Computed values

Formula  Space group  Method  Result
Ti₄NbN₄  I4/m  r²SCAN  unscreened Drude ħω_p 3.74 eV; minimum unscreened plasma energy over polarizations 2.78 eV; lowest bulk plasmon energy 15.91 eV; −ε′/ε″ (633 nm) 0.32; αs (opaque sample) 37 %; T_lum (film thickness 10 nm) 20 %
FeNiAs  P4/nmm  r²SCAN  unscreened Drude ħω_p 5.67 eV; minimum unscreened plasma energy over polarizations 4.55 eV; lowest bulk plasmon energy 18.90 eV; αs (opaque sample) 41 %; T_lum (film thickness 10 nm) 24 %; spectral width of the hyperbolic regime 0.00 eV
Fe₂CrAl  P4mm  r²SCAN  unscreened Drude ħω_p 2.06 eV; lowest bulk plasmon energy 17.69 eV; αs (opaque sample) 40 %; T_lum (film thickness 10 nm) 19 %; spectral width of the hyperbolic regime 0.00 eV; mean imaginary dielectric constant ε₂ due to interband transitions at wavelengths of 800 to 2500 nm 53
Ru3Ir5  I-4m2  r²SCAN  unscreened Drude ħω_p 9.01 eV; minimum unscreened plasma energy over polarizations 8.44 eV; −ε′/ε″ (633 nm) 0.58; αs (opaque sample) 21 %; T_lum (film thickness 10 nm) 8 %; spectral width of the hyperbolic regime 0.00 eV